Calculated properties

According to rVV10, C16H10CdN4O2 (P-1) has a volumetric mass density of 2.002 g cm⁻³, an avg. NN distance r_NN of 1.215 Å, a lattice parameter a of 3.840 Å, a b-axis length of 8.601 Å, a lattice constant c of 10.62 Å and a mean Cd-site bond distance (CN = 2) of 2.263 Å.

At the DFT (r2SCAN) level, TiPd2Ag4 (C2/m, #12) shows a volumetric mass density of 10.05 g cm⁻³, an avg. NN distance r_NN of 2.716 Å, a lattice parameter a of 9.558 Å, a b-axis length of 3.725 Å, a lattice constant c of 6.468 Å and a conventional-cell β of 96.42 deg.

According to DFT (r2SCAN), HfZrTaO6 (Cmmm, #65) has a volumetric mass density of 9.485 g cm⁻³, an avg. NN distance r_NN of 2.164 Å, a lattice parameter a of 5.045 Å, a b-axis length of 15.11 Å and a lattice constant c of 5.021 Å.

At the DFT (PBEsol) level, Zr6FeCd5 (Immm) shows a volumetric mass density of 8.052 g cm⁻³, an avg. NN distance r_NN of 2.806 Å, a lattice parameter a of 4.815 Å, a b-axis length of 7.043 Å, a lattice constant c of 14.17 Å and an average first-shell bond length around the Cd site of 3.168 Å.

According to DFT (r2SCAN), SrMgZnSi2 (I-4) has a volumetric mass density of 3.752 g cm⁻³, an avg. NN distance r_NN of 2.673 Å, a lattice parameter a of 6.244 Å and a lattice constant c of 21.20 Å.

At the DFT (r2SCAN) level, AgScTeS (I2_12_12_1, #24) shows a volumetric mass density of 4.529 g cm⁻³, an avg. NN distance r_NN of 2.573 Å, a lattice parameter a of 6.024 Å, a b-axis length of 6.283 Å, a lattice constant c of 12.11 Å and a mean Sc-site bond distance (CN = 4) of 2.622 Å.

At the DFT (r2SCAN) level, AgScTe2 (I-42d, #122) shows a volumetric mass density of 4.974 g cm⁻³, an avg. NN distance r_NN of 2.803 Å, a lattice parameter a of 6.471 Å, a lattice constant c of 13.01 Å and a mean Sc-site bond distance (CN = 4) of 2.798 Å.

According to DFT (PBEsol), L12 Cu3Au (Pm-3m) has a volumetric mass density of 12.39 g cm⁻³, an avg. NN distance r_NN of 2.638 Å, a lattice parameter a of 3.731 Å and a mean Au-site bond distance (CN = 12) of 2.638 Å. As measured, it has a = 3.75 Å (L1_2).

At the DFT (PBEsol) level, ferrous selenide (P6_3/mmc, #194) shows a volumetric mass density of 7.552 g cm⁻³, an avg. NN distance r_NN of 2.469 Å, a lattice parameter a of 3.733 Å, a lattice constant c of 4.913 Å and a mean Fe-site bond distance (CN = 6) of 2.473 Å. When FeSe (P63/mmc) is measured, the density is 6.7 g/cm³ (hexagonal, 298 K) and a = 3.617, c = 5.88 Å (NiAs type).

At the hybrid DFT (HSE06) level, MgHF (Cmmm, #65) shows a volumetric mass density of 2.322 g cm⁻³ and an avg. NN distance r_NN of 1.960 Å.

At the DFT (r2SCAN) level, In4AlN3As2 (Cm, #8) shows a volumetric mass density of 6.087 g cm⁻³, an avg. NN distance r_NN of 2.172 Å, a lattice parameter a of 12.41 Å, a b-axis length of 3.717 Å, a lattice constant c of 9.385 Å and a conventional-cell β of 121.3 deg.

At the DFT (r2SCAN) level, AlB3N4 (R3m, #160) shows a volumetric mass density of 3.422 g cm⁻³, an avg. NN distance r_NN of 1.576 Å, a lattice parameter a of 2.702 Å, a lattice constant c of 26.58 Å and an average first-shell bond length around the N site of 1.619 Å.

At the DFT (r2SCAN) level, Ti4CuTe8 (F-43m) shows a volumetric mass density of 5.986 g cm⁻³, an avg. NN distance r_NN of 2.667 Å, a lattice parameter a of 11.23 Å and a mean Ti-site bond distance (CN = 6) of 2.792 Å.

At the DFT (PBEsol) level, AlGeTe3 (P2_1/m, #11) shows a volumetric mass density of 5.503 g cm⁻³, an avg. NN distance r_NN of 2.663 Å, a lattice parameter a of 6.005 Å, a b-axis length of 3.936 Å, a lattice constant c of 12.32 Å and a conventional-cell β of 90.23 deg.

At the DFT (r2SCAN) level, LiVPO5 (C2/m) shows a volumetric mass density of 2.679 g cm⁻³, an avg. NN distance r_NN of 1.639 Å, a lattice parameter a of 14.53 Å, a b-axis length of 5.827 Å, a lattice constant c of 5.041 Å and a conventional-cell β of 101.2 deg.

At the DFT (PBEsol) level, NbCo6Cu5 (Cmmm, #65) shows a volumetric mass density of 9.370 g cm⁻³, an avg. NN distance r_NN of 2.474 Å, a lattice parameter a of 3.555 Å, a b-axis length of 10.67 Å, a lattice constant c of 7.139 Å and an average first-shell bond length around the Cu site of 2.586 Å.